{"formula": "Au5In2 (001)", "sg": "C2/c", "case": "thickness t = 15.0 Å", "xc": "HISS", "remark": "doubtful: it includes the strain energy of another functional's geometry", "surface formation energy [J m-2]": 0.96}
{"formula": "TiPt4 (001)", "sg": "Imma", "case": "thickness t = 14.0 Å", "xc": "PET-OMat-S (machine-learned potential)", "surface formation energy [J m-2]": 1.66}
{"formula": "Ti5TaRu6", "sg": "Immm", "case": "(001) surface, 6.5 Å film", "xc": "PET-OMat-S (machine-learned potential)", "surface formation energy [J m-2]": 2.45}
{"formula": "HgIn4P4S", "sg": "R3m", "case": "(11-20) surface, 4.2 Å film", "xc": "r²SCAN", "surface formation energy [J m-2]": 0.45}
{"formula": "ZrAg5 (100)", "sg": "C2/m", "case": "thickness t = 13.1 Å", "xc": "HISS", "remark": "doubtful: it includes the strain energy of another functional's geometry", "surface formation energy [J m-2]": 1.13}
{"formula": "Sc4PtAu2Zn", "sg": "R-3m", "case": "(11-20) surface, 7.0 Å film", "xc": "r²SCAN", "surface formation energy [J m-2]": 1.30}
{"formula": "Ti8C2N", "sg": "C2/m", "case": "(001) surface, 4.5 Å film", "xc": "r²SCAN", "surface formation energy [J m-2]": 2.01}
{"formula": "SrSbS2I (010)", "sg": "P21/m", "case": "thickness t = 7.9 Å", "xc": "SevenNet-0 (machine-learned potential)", "surface formation energy [J m-2]": 0.20}
{"formula": "SrHg3", "sg": "P63/mmc", "case": "(0001) surface, 5.1 Å film", "xc": "PET-OMat-S (machine-learned potential)", "surface formation energy [J m-2]": 0.36}
{"formula": "Cu8Si (100)", "sg": "I4/mmm", "case": "thickness t = 11.3 Å", "xc": "HSE12", "remark": "doubtful: it includes the strain energy of another functional's geometry", "surface formation energy [J m-2]": 1.46}
{"formula": "IrRh4 (10-11)", "sg": "R-3m", "case": "thickness t = 6.9 Å", "xc": "N12", "remark": "doubtful: it includes the strain energy of another functional's geometry", "surface formation energy [J m-2]": 2.71}
{"formula": "In2GaP2As (010)", "sg": "Cm", "case": "thickness t = 8.2 Å", "xc": "LDA", "remark": "doubtful: it includes the strain energy of another functional's geometry", "surface formation energy [J m-2]": 0.77}
{"formula": "Zr2Ti3N5", "sg": "Immm", "case": "(010) surface, 8.8 Å film", "xc": "PET-OMat-S (machine-learned potential)", "surface formation energy [J m-2]": 1.09}
{"formula": "Ga2O3 (gallia)", "sg": "Pbcn", "case": "(100) facet, thickness t = 7.4 Å", "xc": "HISS", "remark": "doubtful: it includes the strain energy of another functional's geometry", "surface formation energy [J m-2]": 1.24}
{"formula": "BaIn4Ge2 (001)", "sg": "P42/mnm", "case": "thickness t = 4.5 Å", "xc": "r²SCAN", "surface formation energy [J m-2]": 0.46}
{"formula": "Be2SnGeP4 (100)", "sg": "I-4", "case": "thickness t = 7.9 Å", "xc": "LDA", "remark": "doubtful: it includes the strain energy of another functional's geometry", "surface formation energy [J m-2]": 1.26}